According to evGW0@r2SCAN, MgS$_2$Te$_2$Zn$_3$ [C2] (ε_[100] = +0.8%, uniaxial) has a calculated smallest direct gap of 3.075 eV. According to DD-RSH-CAM, BaSe$_4$W [I4$_1$/amd] (ε$_{biax}$ = -2% in the (001) plane) has a calculated smallest direct gap of 2.126 eV. According to rev-vdW-DF2, chair graphane (CH) has a calculated smallest direct gap of 3.546 eV. At the DFT-HSE06 level, FrCsAt2 [P4/mmm] (-0.8% biaxial strain in the (001) plane) shows a calculated smallest direct gap of 3.633 eV.